TaN (P-62m, hexagonal), vacancy-mediated K diffusion, substituting for Ta, as a complex with a vacant Ta site | PBEsol on r2SCAN geometries (remark: not checked against measurements; may not be converged with the cell's size) | impurity–vacancy binding energy (positive if attractive): 1.09 eV
NiAl (Pm-3m, cubic), vacancy-mediated Sc diffusion, substituting for Ni, as a complex with a vacant Ni site | RPBE on r2SCAN geometries (remark: not checked against measurements) | impurity–vacancy binding energy (positive if attractive): 0.19 eV
TiB<sub>2</sub> (P6/mmm, hexagonal), vacancy-mediated Mg diffusion, substituting for Ti, as a complex with a vacant Ti site | RPBE on r2SCAN geometries (remark: not checked against measurements; may not be converged with the cell's size) | impurity–vacancy binding energy (positive if attractive): -0.22 eV
IrSi (Pnma, orthorhombic), vacancy-mediated Hf diffusion, Ir-site species + V_Ir pair, cell setting with b < a < c | PBEsol on r2SCAN geometries (remark: not checked against measurements) | impurity–vacancy binding energy (positive if attractive): 0.38 eV
Ru<sub>2</sub>Al<sub>3</sub> (I4/mmm, tetragonal), vacancy-mediated W diffusion, substituting for Al, as a complex with a vacant Al site | r2SCAN meta-GGA (remark: not checked against measurements) | impurity–vacancy binding energy (positive if attractive): 0.23 eV
Ta<sub>2</sub>N (P-31m, trigonal), vacancy-mediated K diffusion, substituting for Ta, as a complex with a vacant Ta site | optB86b-vdW on r2SCAN geometries (remark: not checked against measurements) | impurity–vacancy binding energy (positive if attractive): 1.47 eV
RuTi (Pm-3m), Be migration by the vacancy mechanism, on Ti's site, paired with a vacancy of Ti | optB86b-vdW on r2SCAN geometries (remark: not checked against measurements; may not be converged with the cell's size) | impurity–vacancy binding energy (positive if attractive): -0.37 eV
ScAl (Pm-3m, cubic), vacancy-mediated Pt diffusion, substituting for Al, as a complex with a vacant Al site | r2SCAN meta-GGA (remark: not checked against measurements) | impurity–vacancy binding energy (positive if attractive): 0.39 eV
VN (P-6m2), Ni migration by the vacancy mechanism, on V's site, paired with a vacancy of V | RPBE on r2SCAN geometries (remark: not checked against measurements) | impurity–vacancy binding energy (positive if attractive): 0.35 eV
AuAl2 (Fm-3m), V migration by the vacancy mechanism, on Al's site, paired with a vacancy of Al | r2SCAN meta-GGA (remark: not checked against measurements) | impurity–vacancy binding energy (positive if attractive): 0.31 eV
Ti<sub>3</sub>SiC<sub>2</sub> (P6<sub>3</sub>/mmc, hexagonal), vacancy-mediated Hf diffusion, substituting for Si, as a complex with a vacant Si site | optB86b-vdW on r2SCAN geometries (remark: not checked against measurements) | impurity–vacancy binding energy (positive if attractive): -0.07 eV
NbN (P-6m2, hexagonal), vacancy-mediated Sc diffusion, substituting for Nb, as a complex with a vacant Nb site | optB86b-vdW on r2SCAN geometries (remark: not checked against measurements) | impurity–vacancy binding energy (positive if attractive): 0.48 eV
MoP (P-6m2, hexagonal), vacancy-mediated Si diffusion, substituting for P, as a complex with a vacant P site | PBEsol on r2SCAN geometries (remark: not checked against measurements) | impurity–vacancy binding energy (positive if attractive): -0.02 eV
Mo3Al (Pm-3n), Re migration by the vacancy mechanism, on Mo's site, paired with a vacancy of Mo | r2SCAN meta-GGA (remark: not checked against measurements) | impurity–vacancy binding energy (positive if attractive): 0.16 eV
IrAl (Pm-3m, cubic), vacancy-mediated Sn diffusion, starting from Sn_Ir + V_Ir, lowest-energy pair with Sn moved to the Al site | PBEsol on r2SCAN geometries (remark: not checked against measurements; a lower resting form in this method isn't counted; may not be converged with the cell's size; the host rearranges differently round the pair and the lone vacancy) | impurity–vacancy binding energy (positive if attractive): 0.20 eV
NbB2 (P6/mmm), Zn migration by the vacancy mechanism, on Nb's site, paired with a vacancy of Nb | PBEsol on r2SCAN geometries (remark: not checked against measurements) | impurity–vacancy binding energy (positive if attractive): 0.05 eV
Ni<sub>3</sub>Si (Pm-3m, cubic), vacancy-mediated Bi diffusion, starting from Bi_Ni + V_Ni, lowest-energy pair with Bi moved to the Si site | RPBE on r2SCAN geometries (remark: not checked against measurements; the host rearranges differently round the pair and the lone vacancy) | impurity–vacancy binding energy (positive if attractive): 1.63 eV
Ti<sub>2</sub>AlC (P6<sub>3</sub>/mmc, hexagonal), vacancy-mediated Ca diffusion, substituting for Al, as a complex with a vacant Al site | optB86b-vdW on r2SCAN geometries (remark: not checked against measurements; a structure wasn't relaxed in its final electronic state) | impurity–vacancy binding energy (positive if attractive): 0.00 eV
ZrB<sub>2</sub> (P6/mmm, hexagonal), vacancy-mediated Mn diffusion, substituting for Zr, as a complex with a vacant Zr site | optB86b-vdW on r2SCAN geometries (remark: not checked against measurements; may not be converged with the cell's size) | impurity–vacancy binding energy (positive if attractive): 0.02 eV
MoN (Pnma, orthorhombic), vacancy-mediated Hf diffusion, Mo-site substitution plus Mo vacancy, b < c < a cell convention | PBEsol on r2SCAN geometries (remark: not checked against measurements; the perfect host can distort, which makes this less sure; a structure wasn't relaxed in its final electronic state) | impurity–vacancy binding energy (positive if attractive): 0.34 eV
HfC (Fm-3m, cubic), vacancy-mediated Mn diffusion, substituting for Hf, as a complex with a vacant Hf site | RPBE on r2SCAN geometries (remark: not checked against measurements) | impurity–vacancy binding energy (positive if attractive): 1.02 eV
IrO<sub>2</sub> (P4<sub>2</sub>/mnm, tetragonal), vacancy-mediated Sn diffusion, substituting for Ir, as a complex with a vacant Ir site | PBEsol on r2SCAN geometries (remark: not checked against measurements; a structure wasn't relaxed in its final electronic state) | impurity–vacancy binding energy (positive if attractive): 0.03 eV
ZrC (Fm-3m, cubic), vacancy-mediated Si diffusion, substituting for C, as a complex with a vacant C site | r2SCAN meta-GGA (remark: not checked against measurements) | impurity–vacancy binding energy (positive if attractive): 0.13 eV
MoSi<sub>2</sub> (I4/mmm, tetragonal), vacancy-mediated Os diffusion, substituting for Mo, as a complex with a vacant Mo site | r2SCAN meta-GGA (remark: not checked against measurements; may not be converged with the cell's size) | impurity–vacancy binding energy (positive if attractive): 0.26 eV
NbSi<sub>2</sub> (P6<sub>2</sub>22, hexagonal), vacancy-mediated Ni diffusion, substituting for Si, as a complex with a vacant Si site | PBEsol on r2SCAN geometries (remark: not checked against measurements) | impurity–vacancy binding energy (positive if attractive): -0.09 eV
TiSi2 (Cmcm), Ru migration by the vacancy mechanism, on Ti's site, paired with a vacancy of Ti, axes a < c < b | PBEsol on r2SCAN geometries (remark: not checked against measurements) | impurity–vacancy binding energy (positive if attractive): 0.13 eV
NbC (Fm-3m, cubic), vacancy-mediated Sn diffusion, substituting for C, as a complex with a vacant C site | optB86b-vdW on r2SCAN geometries (remark: not checked against measurements) | impurity–vacancy binding energy (positive if attractive): -0.03 eV
Mo<sub>3</sub>Si (Pm-3n, cubic), vacancy-mediated Mn diffusion, substituting for Mo, as a complex with a vacant Mo site | optB86b-vdW on r2SCAN geometries (remark: not checked against measurements) | impurity–vacancy binding energy (positive if attractive): -0.12 eV
CuAl<sub>2</sub> (I4/mcm, tetragonal), vacancy-mediated Sb diffusion, substituting for Al, as a complex with a vacant Al site | PBEsol on r2SCAN geometries (remark: not checked against measurements) | impurity–vacancy binding energy (positive if attractive): 0.27 eV
PtAl<sub>2</sub> (Fm-3m, cubic), vacancy-mediated Na diffusion, substituting for Al, as a complex with a vacant Al site | PBEsol on r2SCAN geometries (remark: not checked against measurements) | impurity–vacancy binding energy (positive if attractive): 0.33 eV
RhAl (Pm-3m), Pd migration by the vacancy mechanism, on Al's site, paired with a vacancy of Al | PBEsol on r2SCAN geometries (remark: not checked against measurements; may not be converged with the cell's size) | impurity–vacancy binding energy (positive if attractive): -0.17 eV
ZrSi<sub>2</sub> (Cmcm, orthorhombic), vacancy-mediated Re diffusion, on Zr's site, paired with a Zr vacancy, axes c < a < b | r2SCAN meta-GGA (remark: not checked against measurements) | impurity–vacancy binding energy (positive if attractive): 0.41 eV